Calculated properties

Crystal, Symmetry, Method, Result
LuCoC(211) slab, P4/mmm, r2SCAN meta-GGA, work function 3.17 eV
LaPdBi, F-43m, r2SCAN meta-GGA, density 9.09 g/cm³; cohesive energy 4.54 eV/atom